CH7N7O4 [Pc], +2.4% biaxial strain in the (001) plane by r2SCAN+D3(BJ) => maximum first-shell H–neighbour separation r_max 1.018 Å
GaAl5SbAs5 [Pmm2, #25] by r2SCAN+rVV10 (remark: doubtful: it includes the strain energy of another functional's geometry) => heat of formation -0.51 eV/atom
Ge3S4Te2 [P3m1, #156] by rev-vdW-DF2 => volume 22.2 Å^3/atom
Zn6SSeTe4 [Cm, #8] by DFT (PBEsol) => heat of formation -0.37 eV/atom
Zn4AlGaO7 [P6_3/mmc, #194], (0001) plane strained biaxially by +3%, remaining dimensions unchanged by DFT (PBEsol) => strain-induced change in total energy 21.79 meV/atom, direction-averaged in-plane stress σ_ip (positive for tension) 10.21 GPa
Ag5Al4 [Immm, #71] by r2SCAN meta-GGA => lattice parameter along the a axis 3.880 Å, unit-cell parameter b 8.709 Å, c 8.726 Å, calculated density 7.289 g/cm³, avg. NN distance r_NN 2.792 Å, minimum first-shell distance around Al 2.789 Å
Al3N2As [I-4m2, #119], (001) plane strained biaxially by +1.5%, remaining dimensions unchanged by DFT (PBEsol) => electronic density of states near the Fermi level (within about 0.2 eV) 0.086 states/eV per atom, strain-induced change in total energy 5.462 meV/atom, direction-averaged in-plane stress σ_ip (positive for tension) 4.232 GPa
In2Ga3P4Sb [Cm, #8], [010] axis strained uniaxially by -2.4% by DFT (PBEsol) => computed band gap E_g 0.49 eV
CaNi2Pd2In6 [Amm2, #38] by PET-OMat-S (machine-learned potential) => lowest optical phonon frequency at Γ (imaginary shown as negative) 60.98 cm-1
calcium pyroniobate [C2/m, #12] by r2SCAN meta-GGA => minimum first-shell distance around O 1.833 Å, maximum first-shell O–neighbour separation r_max 1.917 Å
Ta2RuPt [Cmmm, #65], [001] axis strained uniaxially by -0.8% by r2SCAN meta-GGA => lattice parameter along the a axis 7.580 Å, unit-cell parameter b 8.160 Å, c 4.140 Å, calculated density 17.07 g/cm³, avg. NN distance r_NN 2.727 Å, minimum first-shell distance around Pt 2.784 Å
Pt2Zn4GaSi [P-6m2, #187] by PET-OMAD-S (machine-learned potential) => lowest optical phonon frequency at Γ (imaginary shown as negative) -32.35 cm-1
C10F8 [P2_1/c, #14], at 0.5 GPa by rVV10 => lowest optical phonon frequency at Γ (imaginary shown as negative) 29.60 cm-1
Ba3Fe2PbO9 [P-3m1, #164] by DFT (PBEsol) => magnetic moment per atom 0.51 μ_B/atom
Nb4PbC2 [R-3m] by r2SCAN+rVV10 => volume 15.4 Å^3/atom
Y2CrPt3Si4 [P-4m2, #115] by vdW-DF-C09 => computed band gap E_g 0.00 eV
Fe3Co4Si [I4/mmm, #139] by PBEsol+DMFT => largest screened d-shell local moment in the paramagnetic phase 2.395 μ_B, largest instantaneous d-shell magnetic moment 2.667 μ_B
In2Al6Sb5As3 [P3m1, #156], biaxial ε_∥ = -1.5%, (0001) plane by HSE06 hybrid DFT (remark: doubtful: the run may have ended in a false, metastable or unconverged electronic or spin state) => photon energy at which the absorption coefficient reaches 10 μm⁻¹ 2.721 eV, optical reflectivity at a wavelength of 589 nm 31.98 %, real refractive index (589 nm) 3.594, extinction coefficient κ (λ = 589 nm) 0.173, real refractive index (193 nm) 1.132, extinction coefficient κ (λ = 193 nm) 2.489
TaNb3Mo3Al [R3, #146] by DFT-LDA => computed band gap E_g 0.00 eV
BaBiSbO6 [P312, #149], with the lattice vectors of BaBiAsO6 by SevenNet-0 (machine-learned potential) => bulk modulus B 105 GPa
C18H12CuS12 [P-1, #2] by r2SCAN+D3(BJ) => heat of formation 0.03 eV/atom
WCo4Al5 [P4/mmm, #123] by DFT (PBEsol) => polycrystalline transverse sound velocity 3.103 km/s, Debye temperature from elastic constants 452.3 K
CsPO2 [P3_121, #152] by TPSS => computed direct gap E_g,dir 3.240 eV
InAl4PSb4 [I-4, #82], at 1 GPa by HSE06 hybrid DFT => computed band gap E_g 1.78 eV
TiSi3C4 [Amm2, #38] by DFT (PBEsol) => volume 11.0 Å^3/atom
MnP-type ruthenium monophosphide, at 12 GPa by r2SCAN meta-GGA => volume 12.8 Å^3/atom
La4PTe3 [Cmmm, #65] by HSE12s => volume 32.3 Å^3/atom
GaAl4Sb2As3 [I-4m2, #119] by r2SCAN+D3(BJ) => electron effective mass m* 0.21 mₑ
POF [P21] by rVV10 => lattice parameter along the a axis 4.529 Å, unit-cell parameter b 4.402 Å, c 4.935 Å, calculated density 2.345 g/cm³, avg. NN distance r_NN 1.630 Å, interaxial angle β in the conventional cell 108.2 °
K2AlF6 [P-3m1, #164], at 10 GPa by SevenNet-0 (machine-learned potential) => volume 12.1 Å^3/atom
corundum-type Ti2O3 [R-3c], +1.5% uniaxial strain along [1-100] by r2SCAN meta-GGA => electronic density of states near the Fermi level (within about 0.2 eV) 0.408 states/eV per atom, strain-induced change in total energy 1.495 meV/atom, axial stress under uniaxial loading (tensile positive) 3.539 GPa
face-centered cubic cobalt metal by RPA@PBEsol (remark: doubtful: it includes the strain energy of another functional's geometry) => structural energy difference relative to the Pm-3n form -111.0 meV/atom